First-principles data

With the study of adsorption in HSE06 (starting from r2SCAN+rVV10's structures), we obtain for the (0 0 1) surface plane of ZrIn$_{3}$Sc$_{2}$CuNa$_{4}$S$_{12}$ (C2/m) (slab: large) a H$_{2}$O adsorption energy (HSE06) of -0.53 eV.